Calculated properties

With hybrid DFT (HSE06), we obtain for an O vacancy holding one H (charge 0; as H on metal; the missing O was bonded to 2 In and 2 Zn; nearest metals Zn at 1.9 Å, In at 2.1 Å, In at 2.3 Å, Zn at 2.4 Å and Ga at 2.7 Å) in amorphous In-Ga-Zn oxide (In:Ga:Zn = 2:1:2) (remark: not checked against measurements; a learned potential made the glass; it may ionize in a larger cell) an energy relative to the mean of the two neighbouring charge states (positive if this form is never stable) of 1.85 eV. With hybrid DFT (HSE06), we obtain for an O vacancy holding one H (charge 0; as H on metal; the missing O was bonded to 3 In and 1 Zn; nearest metals In at 1.9 Å, Ga at 1.9 Å, In at 2.5 Å, In at 3.0 Å and Zn at 3.0 Å) in amorphous In-Ga-Zn oxide (In:Ga:Zn = 4:1:1) (remark: not checked against measurements; a learned potential made the glass; the structure isn't a minimum in HSE06; it may ionize in a larger cell) an energy relative to the mean of the two neighbouring charge states (positive if this form is never stable) of 1.85 eV. With hybrid DFT (HSE06), we obtain for an O vacancy holding two H (charge +1; as one H on metal and a hydroxyl; the missing O was bonded to 2 In and 1 Ga; nearest metals Ga at 1.9 Å, In at 2.4 Å, In at 2.5 Å, Zn at 3.2 Å and Zn at 3.7 Å) in amorphous phase of In-Ga-Zn-O with 5:1:6 cation stoichiometry (remark: not checked against measurements; a learned potential made the glass) an energy relative to the mean of the two neighbouring charge states (positive if this form is never stable) of 0.53 eV. Calculations on an O vacancy (charge +1; the missing O was bonded to 2 In, 1 Ga and 1 Zn; nearest metals Ga at 1.6 Å, In at 2.2 Å, In at 2.3 Å, Zn at 2.6 Å and Ga at 3.2 Å) in amorphous phase of In-Ga-Zn-O with 3:1:1 cation stoichiometry with hybrid DFT (HSE06) (remark: not checked against measurements; a learned potential made the glass; the structure isn't a minimum in HSE06; it may ionize in a larger cell) yield an energy relative to the mean of the two neighbouring charge states (positive if this form is never stable) of 0.96 eV. With hybrid DFT (HSE06), we obtain for an O vacancy (charge +1; the missing O was bonded to 2 In and 1 Ga; nearest metals In at 2.4 Å, In at 2.5 Å, Ga at 3.1 Å, Ga at 3.1 Å and In at 3.5 Å) in low-density amorphous InGaZnO4 (5.24 g/cm³) (remark: not checked against measurements; a learned potential made the glass) an energy relative to the mean of the two neighbouring charge states (positive if this form is never stable) of 0.26 eV. With hybrid DFT (HSE06), we obtain for an O vacancy (charge +1; the missing O was bonded to 1 In and 2 Zn; nearest metals Zn at 1.8 Å, In at 2.0 Å, Zn at 2.3 Å, Zn at 3.4 Å and Zn at 3.5 Å) in a-InZnO (In:Zn = 1:1) (remark: not checked against measurements; a learned potential made the glass) an energy relative to the mean of the two neighbouring charge states (positive if this form is never stable) of 0.39 eV. Calculations on an O vacancy holding one H (charge 0; as H on metal; the missing O was bonded to 1 Ga and 2 Zn; nearest metals Zn at 1.4 Å, Zn at 2.0 Å, Ga at 2.6 Å, Ga at 3.2 Å and Zn at 3.5 Å) in amorphous Ga-Zn oxide (Ga:Zn = 1:2) with hybrid DFT (HSE06) (remark: not checked against measurements; a learned potential made the glass) yield an energy relative to the mean of the two neighbouring charge states (positive if this form is never stable) of 0.63 eV. Calculations on an O vacancy holding one H (charge 0; as H on metal; the missing O was bonded to 3 In; nearest metals In at 2.0 Å, In at 2.3 Å, In at 2.5 Å, In at 3.0 Å and In at 3.5 Å) in amorphous phase of In-Ga-Zn-O with 3:2:1 cation stoichiometry with hybrid DFT (HSE06) (remark: not checked against measurements; a learned potential made the glass; it may ionize in a larger cell) yield an energy relative to the mean of the two neighbouring charge states (positive if this form is never stable) of 0.76 eV. Calculations on an O vacancy holding one H (charge 0; as H on metal; the missing O was bonded to 2 Ga and 2 Zn; nearest metals Ga at 1.8 Å, Ga at 1.8 Å, Zn at 2.3 Å, Zn at 2.3 Å and Zn at 3.5 Å) in a-GaZnO (Ga:Zn = 1:1) with hybrid DFT (HSE06) (remark: not checked against measurements; a learned potential made the glass) yield an energy relative to the mean of the two neighbouring charge states (positive if this form is never stable) of 0.68 eV. With hybrid DFT (HSE06), we obtain for an O vacancy (charge +1; the missing O was bonded to 1 In and 3 Zn; nearest metals In at 1.9 Å, Zn at 2.0 Å, Zn at 2.1 Å, Zn at 2.3 Å and Zn at 3.4 Å) in a-InZnO (In:Zn = 1:3) (remark: not checked against measurements; a learned potential made the glass; it may ionize in a larger cell) an energy relative to the mean of the two neighbouring charge states (positive if this form is never stable) of 0.51 eV. Calculations on an O vacancy (charge +1; the missing O was bonded to 3 Ga; nearest metals Ga at 1.7 Å, Ga at 2.1 Å, Ga at 2.4 Å, Ga at 2.6 Å and Ga at 3.3 Å) in amorphous Ga2O3 (a-Ga2O3) with hybrid DFT (HSE06) (remark: not checked against measurements; a learned potential made the glass) yield an energy relative to the mean of the two neighbouring charge states (positive if this form is never stable) of 0.37 eV. With hybrid DFT (HSE06), we obtain for an O vacancy (charge +1; the missing O was bonded to 3 Ga; nearest metals Ga at 1.8 Å, Ga at 1.8 Å, Ga at 2.4 Å, Ga at 3.3 Å and Zn at 3.4 Å) in amorphous phase of In-Ga-Zn-O with 1:2:1 cation stoichiometry (remark: not checked against measurements; a learned potential made the glass) an energy relative to the mean of the two neighbouring charge states (positive if this form is never stable) of 0.63 eV. Calculations on an O vacancy (charge +1; the missing O was bonded to 1 Ga and 3 Zn; nearest metals Ga at 1.7 Å, Zn at 1.9 Å, Zn at 2.5 Å, Zn at 2.7 Å and Ga at 3.2 Å) in amorphous Ga-Zn oxide (Ga:Zn = 1:5) with hybrid DFT (HSE06) (remark: not checked against measurements; a learned potential made the glass) yield an energy relative to the mean of the two neighbouring charge states (positive if this form is never stable) of 0.39 eV. Calculations on an O vacancy (charge +1; the missing O was bonded to 3 In and 1 Ga; nearest metals Ga at 2.1 Å, In at 2.1 Å, In at 2.3 Å, In at 2.5 Å and Ga at 3.3 Å) in a-InGaO (In:Ga = 1:1) with hybrid DFT (HSE06) (remark: not checked against measurements; a learned potential made the glass) yield an energy relative to the mean of the two neighbouring charge states (positive if this form is never stable) of 1.04 eV. With hybrid DFT (HSE06), we obtain for an O vacancy (charge +1; the missing O was bonded to 3 Zn; nearest metals Zn at 1.7 Å, Zn at 1.8 Å, Zn at 2.1 Å, Zn at 2.9 Å and Zn at 3.2 Å) in a-InZnO (In:Zn = 1:2) (remark: not checked against measurements; a learned potential made the glass; it may ionize in a larger cell) an energy relative to the mean of the two neighbouring charge states (positive if this form is never stable) of 0.26 eV. Calculations on an O vacancy (charge +1; the missing O was bonded to 4 In; nearest metals In at 2.2 Å, In at 2.3 Å, In at 2.3 Å, Ga at 3.3 Å and Ga at 3.6 Å) in a-InGaO (In:Ga = 1:2) with hybrid DFT (HSE06) (remark: not checked against measurements; a learned potential made the glass; it may ionize in a larger cell) yield an energy relative to the mean of the two neighbouring charge states (positive if this form is never stable) of 0.39 eV. With hybrid DFT (HSE06), we obtain for an O vacancy holding one H (charge 0; as H on metal; the missing O was bonded to 4 Zn; nearest metals Zn at 2.0 Å, Zn at 2.0 Å, Zn at 2.0 Å, Zn at 2.2 Å and Zn at 3.2 Å) in amorphous phase of In-Ga-Zn-O with 1:3:6 cation stoichiometry (remark: not checked against measurements; a learned potential made the glass; it may ionize in a larger cell) an energy relative to the mean of the two neighbouring charge states (positive if this form is never stable) of 0.63 eV. Calculations on an O vacancy (charge +1; the missing O was bonded to 1 In and 2 Ga; nearest metals Ga at 1.7 Å, In at 1.9 Å, Ga at 2.3 Å, Ga at 3.2 Å and Ga at 3.4 Å) in a-InGaO (In:Ga = 1:5) with hybrid DFT (HSE06) (remark: not checked against measurements; a learned potential made the glass) yield an energy relative to the mean of the two neighbouring charge states (positive if this form is never stable) of 0.71 eV. Calculations on an O vacancy (charge +1; the missing O was bonded to 3 In; nearest metals In at 1.9 Å, In at 2.1 Å, In at 2.3 Å, In at 3.4 Å and In at 3.4 Å) in a-InGaO (In:Ga = 2:1) with hybrid DFT (HSE06) (remark: not checked against measurements; a learned potential made the glass) yield an energy relative to the mean of the two neighbouring charge states (positive if this form is never stable) of 0.19 eV. With hybrid DFT (HSE06), we obtain for an O vacancy holding one H (charge 0; as H on metal; the missing O was bonded to 3 Ga and 1 Zn; nearest metals Ga at 1.6 Å, Ga at 1.9 Å, Ga at 2.3 Å, Zn at 2.7 Å and Ga at 3.4 Å) in a-GaZnO (Ga:Zn = 5:1) (remark: not checked against measurements; a learned potential made the glass) an energy relative to the mean of the two neighbouring charge states (positive if this form is never stable) of 0.69 eV. With hybrid DFT (HSE06), we obtain for an O vacancy (charge +1; the missing O was bonded to 2 In and 2 Ga; nearest metals Ga at 1.9 Å, In at 2.3 Å, Ga at 2.5 Å, In at 2.8 Å and In at 3.6 Å) in amorphous In-Ga-Zn oxide (In:Ga:Zn = 2:3:1) (remark: not checked against measurements; a learned potential made the glass; it may ionize in a larger cell) an energy relative to the mean of the two neighbouring charge states (positive if this form is never stable) of 0.05 eV. Calculations on an O vacancy (charge +1; the missing O was bonded to 4 In; nearest metals In at 2.0 Å, In at 2.3 Å, In at 2.4 Å, In at 2.8 Å and Zn at 3.7 Å) in amorphous In-Zn oxide (In:Zn = 2:1) with hybrid DFT (HSE06) (remark: not checked against measurements; a learned potential made the glass; the structure isn't a minimum in HSE06; it may ionize in a larger cell) yield an energy relative to the mean of the two neighbouring charge states (positive if this form is never stable) of 0.30 eV. With hybrid DFT (HSE06), we obtain for an O vacancy holding one H (charge 0; as H on metal; the missing O was bonded to 1 In, 1 Ga and 2 Zn; nearest metals In at 1.7 Å, In at 2.2 Å, In at 2.3 Å, Zn at 2.9 Å and Ga at 3.4 Å) in amorphous phase of In-Ga-Zn-O with 4:2:3 cation stoichiometry (remark: not checked against measurements; a learned potential made the glass) an energy relative to the mean of the two neighbouring charge states (positive if this form is never stable) of 1.16 eV. With hybrid DFT (HSE06), we obtain for an O vacancy (charge +1; the missing O was bonded to 1 In, 1 Ga and 2 Zn; nearest metals Ga at 2.0 Å, Zn at 2.1 Å, Zn at 2.3 Å, In at 2.6 Å and Ga at 3.3 Å) in amorphous phase of In-Ga-Zn-O with 3:1:2 cation stoichiometry (remark: not checked against measurements; a learned potential made the glass) an energy relative to the mean of the two neighbouring charge states (positive if this form is never stable) of 1.03 eV.